At the optPBE-vdW level, Sc$_{2}$PtSn (P4/mmm) (remark: doubtful: it includes the strain energy of another functional's geometry) shows a ΔE$_{f}$ of -0.90 eV per atom.

According to SOGGA, Sr2ScO3F (P4/nmm) (remark: doubtful: it includes the strain energy of another functional's geometry) has a ΔE$_{f}$ of -3.30 eV per atom.

According to HSE06, Ti3MoC4 (C2/m) (remark: doubtful: it includes the strain energy of another functional's geometry) has a ΔE$_{f}$ of -0.80 eV per atom.

According to HSE06, YGaSe2 (R-3m) has a ΔE$_{f}$ of -1.43 eV per atom.

At the N12 level, LaZrTe$_{3}$ (C2/m) (remark: doubtful: it includes the strain energy of another functional's geometry) shows a ΔE$_{f}$ of -1.14 eV per atom.

At the r2SCAN level, Nb$_{8}$Co$_{12}$GaSiGe$_{2}$ (P3m1) shows a ΔE$_{f}$ of -0.25 eV per atom.

According to r2SCAN, Ti$_{2}$GeO$_{6}$ (P4$_{2}$/mnm) has a ΔE$_{f}$ of -2.79 eV per atom.

According to r2SCAN+D3(BJ), KInF3 (R-3) (remark: doubtful: it includes the strain energy of another functional's geometry) has a ΔE$_{f}$ of -2.71 eV per atom.

According to SG4, Sc$_{2}$HfZrRh$_{12}$ (I4/mmm) (remark: doubtful: it includes the strain energy of another functional's geometry) has a ΔE$_{f}$ of -0.63 eV per atom.

At the HSE06 level, CaAg$_{2}$Se$_{2}$ (P-3m1) shows a ΔE$_{f}$ of -1.00 eV per atom.

At the PET-OMat-S (machine-learned potential) level, TaIr$_{5}$ (Cmmm) shows a ΔE$_{f}$ of -0.41 eV per atom.

At the HSE06 level, LiCu$_{2}$TaSe$_{4}$ (P-42m) shows a ΔE$_{f}$ of -0.84 eV per atom.

At the SCAN level, Sc$_{2}$HfO$_{5}$ (Cmcm) (remark: doubtful: it includes the strain energy of another functional's geometry) shows a ΔE$_{f}$ of -3.92 eV per atom.

At the PBEsol level, Sc12SbAsSe10 (C2/m) shows a ΔE$_{f}$ of -1.60 eV per atom.

According to HSE06, Cs3InF4 (R3m) has a ΔE$_{f}$ of -2.50 eV per atom.

At the r2SCAN level, Sc$_{5}$Se$_{4}$S (I4/m) shows a ΔE$_{f}$ of -1.90 eV per atom.